Computed values

PNS2 (P1) was studied in r²SCAN+rVV10, where its magnetic moment equals 0.00 Bohr magnetons per atom.
Within r²SCAN, Zr2MoP2 (P4/mbm) is found to have a magnetic moment of 0.00 Bohr magnetons per atom.
Within r²SCAN+rVV10, La2BeN2 (I4/mmm) is found to have a magnetic moment of 0.03 Bohr magnetons per atom.
Within r²SCAN+rVV10, LiCl3·2H2O (P1) is found to have a magnetic moment of 0.00 Bohr magnetons per atom.